Computed values

crystal	symmetry	theory	bulk elastic modulus [GPa]	experiment
AlAs	Pbam	r2SCAN+rVV10	71	AlAs (zincblende, F-43m): bulk modulus = 74 GPa